Computed values

* O₃SrTi (space group #221), cubic perovskite structure, in tension along [111], other stresses relaxed: r²SCAN (remark: in r2SCAN the structure is unstable, or nearly so, even before it's strained; run without spin, though a magnetic state lies lower at the highest stress) d(Sr–O) of the most stretched bond at tensile strain ε = 27.5% 3.256 Å, d(Sr–O) of the most stretched bond at tensile strain ε = 30% 3.304 Å, d(Sr–O) of the most stretched bond at tensile strain ε = 32.5% 3.353 Å, d(Sr–O) of the most stretched bond at tensile strain ε = 35% 3.403 Å, d(Sr–O) of the most stretched bond at tensile strain ε = 37.5% 3.452 Å, d(Sr–O) of the most stretched bond at tensile strain ε = 40% 3.502 Å